First-principles data

Formula	Theory	Remark	Result
InGaAs (In fraction 0.3125)/In₀.₇₅Al₀.₁₂₅Ga₀.₁₂₅As₀.₀₆₂₅P₀.₉₃₇₅ heterojunction on InP(001)	HSE06+SOC	-	electron barrier from the first layer into the second 0.433 eV; hole barrier from the first layer into the second 0.456 eV; computed first layer's gap 0.589 eV; computed second layer's gap 1.48 eV
film of MoP₂(021) [Cmc2₁] on Y₂MoO₆(100) [C2/c]	r²SCAN+rVV10	this method failed a lab check: work of separation	work of separation 1.36 J/m²
monolayer MoSe2 on Sc(10-10)	r²SCAN+rVV10 with HSE06 band edges	the sheet didn't stay whole; this method failed a lab check: a barrier's change between two contacts, against spectra	electron barrier 0.997 eV; hole barrier 0.809 eV
Rh(111) bonded to SrHfO₃(001)	r²SCAN+rVV10 with HSE06 band edges	-	electron barrier 2.30 eV